Calculated properties

When a sheet of Sb₂Te₃ (space group R3̄m) (1-layer-thick film) is calculated with r2SCAN+D3(BJ), the theoretical smallest direct gap is 1.051 eV. We ran HSE06 hybrid DFT on the Ge (001) surface (14.4 Å thick hydrogen-passivated film) and found that its theoretical smallest direct gap is 1.271 eV.